Q: What does r2SCAN meta-GGA give for Cs₂NaCdF₆ (cesium sodium cadmium fluoride) [No. 225] (+3.6% biaxial strain in (001), no Poisson relaxation)?
A: The N(E) within ~0.2 eV of E_F is 0.890 states/eV per atom, the strain energy is 11.48 meV per atom and the average in-plane stress (tensile positive) is 2.564 GPa.

Task: estimate the TPSS result for Ta4Pt3 [P6/mmm].
Answer: N(E) within ~0.2 eV of E_F 0.572 states/eV per atom

Q: What does DFT (PBEsol) give for the Zr-Rh compound Zr₃Rh [No. 223]?
A: The N(E) within ~0.2 eV of E_F is 1.248 states/eV per atom, the C11 is 180.3 GPa, the C12 is 110.2 GPa and the C44 is -13.81 GPa.

Task: estimate the HSE06 hybrid DFT result for CsCl-type CoSi (uniaxially strained by +1% along [001], zero transverse strain).
Answer: N(E) within ~0.2 eV of E_F 0.103 states/eV per atom, spin polarisation near the Fermi level 46.20 %, maximum site-projected spin moment 1.082 μB, strain energy 0.902 meV per atom and uniaxial stress (tension positive) 3.014 GPa

Q: What does HSE06 hybrid DFT give for HfCu [P4/nmm] (on the lattice of HfPd)?
A: The N(E) within ~0.2 eV of E_F is 0.438 states/eV per atom and the ⟨v_F⟩ is 5.076 10⁵ m/s.

Task: estimate the r2SCAN+SOC result for Zr₃N₂ (zirconium nitride) [No. 166] (under uniaxial strain of -1.2% in the [1-100] direction).
Answer: N(E) within ~0.2 eV of E_F 0.407 states/eV per atom

Task: estimate the r2SCAN meta-GGA result for the Pt-Pd compound Pt₃Pd [No. 139] (+3% (001) biaxial strain).
Answer: N(E) within ~0.2 eV of E_F 1.597 states/eV per atom, ⟨v_F⟩ 3.028 10⁵ m/s and average in-plane stress (tensile positive) 3.796 GPa

Q: What does MS2 give for A15 Nb₃Os [No. 223]?
A: The N(E) within ~0.2 eV of E_F is 0.629 states/eV per atom.

Q: What does r2SCAN meta-GGA give for the Ti-Ga-Hg compound Ti₄Ga₃Hg [No. 139]?
A: The N(E) within ~0.2 eV of E_F is 0.679 states/eV per atom.

Task: estimate the DFT (PBEsol) result for the Ta-Ru-Zn-Ni compound TaRuZnNi [No. 47].
Answer: N(E) within ~0.2 eV of E_F 0.636 states/eV per atom, ⟨v_F⟩ 3.188 10⁵ m/s, G_VRH 75.82 GPa, isotropic Young's modulus in the Voigt–Reuss–Hill (VRH) scheme 204.5 GPa, isotropically averaged Drude plasma energy 3.960 eV and direction-averaged ρλ 12.66 10⁻¹⁶ Ω m²

Task: estimate the HSE12s result for ordered MoGe₀.₄Si₀.₆ [No. 123].
Answer: N(E) within ~0.2 eV of E_F 0.857 states/eV per atom

Q: What does optB88-vdW give for Cu3Au-type Ir₃V (under uniaxial strain of -1.5% in the [001] direction)?
A: The N(E) within ~0.2 eV of E_F is 0.572 states/eV per atom, the ⟨v_F⟩ is 4.727 10⁵ m/s, the strain energy is 4.053 meV per atom and the uniaxial stress (tension positive) is -6.211 GPa.

Q: What does r2SCAN meta-GGA give for NiAuBi3 [P21/m] (+2.25% shear strain between [010] and [001])?
A: The N(E) within ~0.2 eV of E_F is 0.426 states/eV per atom, the strain energy is 0.323 meV per atom and the shear stress component is 0.214 GPa.

Task: estimate the DFT (PBEsol) result for MoP₂ (molybdenum phosphide) [No. 12].
Answer: N(E) within ~0.2 eV of E_F 0.223 states/eV per atom

Task: estimate the vdW-DF-C09 result for ZrV3C4 [Pmm2].
Answer: N(E) within ~0.2 eV of E_F 0.546 states/eV per atom

Task: estimate the DFT (PBEsol) result for the Ti-Rh-Cu compound Ti₄RhCu [No. 123].
Answer: N(E) within ~0.2 eV of E_F 0.584 states/eV per atom, G_VRH 70.45 GPa, isotropic Young's modulus in the Voigt–Reuss–Hill (VRH) scheme 183.3 GPa, C11 255.5 GPa, C12 99.58 GPa and C13 122.0 GPa